Compound; Symmetry; System; Theory; Remark; Result
In2AlP2Sb; I-4m2; -; PW91; doubtful: the gap is so narrow that the bands may be inverted; directionally averaged hole effective mass (harmonic mean) 0.090 mₑ
tetragonal LaYAl2O6; I-42m; -0.8% uniaxial strain along [100]; r2SCAN; -; directionally averaged hole effective mass (harmonic mean) 1.091 mₑ
arsenopyrite-type RuSbS; -; +0.75% uniaxial strain along [010]; GLLB-SC; doubtful; directionally averaged hole effective mass (harmonic mean) 0.612 mₑ
monoclinic Ge2ZrTiO8; P2; -0.75% biaxial strain in the (001) plane; r2SCAN; doubtful; directionally averaged hole effective mass (harmonic mean) 3.264 mₑ
hexagonal WMoS2Se2; P-6m2; -; PBE+D3(BJ); -; directionally averaged hole effective mass (harmonic mean) 0.741 mₑ
2H-SnS2; P-3m1; +0.8% biaxial strain in the (0001) plane; PBEsol+D3; -; "directionally averaged hole effective mass (harmonic mean) 0.586 mₑ; strain-induced change in total energy 1.252 meV/atom; average in-plane stress (tensile positive) 1.183 GPa"
orthorhombic Ga3Al3P5As; Pmm2; -; PBE+D3(BJ); -; directionally averaged hole effective mass (harmonic mean) 0.273 mₑ
orthorhombic Sc2AlN3; Immm; -; PBEsol; -; directionally averaged hole effective mass (harmonic mean) 0.387 mₑ
WMoO6; P4mm; -; r2SCAN; doubtful; directionally averaged hole effective mass (harmonic mean) 1.601 mₑ
hexagonal YScO3; P63/mmc; +1.6% uniaxial strain along [1-100], other dimensions held; GLLB-SC; doubtful; directionally averaged hole effective mass (harmonic mean) 1.682 mₑ
trigonal ZrSi5C6; P3m1; -; LDA; -; directionally averaged hole effective mass (harmonic mean) 0.264 mₑ
trigonal MgCd5Se3Te3; P3m1; -1% uniaxial strain along [0001]; PBEsol; -; "directionally averaged hole effective mass (harmonic mean) 0.189 mₑ; strain-induced change in total energy 0.584 meV/atom; σ_uniaxial (tensile > 0) -0.519 GPa"
ScCu2InO4; P-3m1; +1% uniaxial strain along [1-100]; PBE; doubtful; directionally averaged hole effective mass (harmonic mean) 2.813 mₑ
tetragonal SrLaInO4; I4mm; -; PBE; -; directionally averaged hole effective mass (harmonic mean) 0.816 mₑ
monoclinic YInGa4Al2N8; Pm; +2.4% uniaxial strain along [100], other dimensions held; LDA; -; directionally averaged hole effective mass (harmonic mean) 0.858 mₑ
rhombohedral InAlO3; R32; -; LDA; doubtful; directionally averaged hole effective mass (harmonic mean) 1.641 mₑ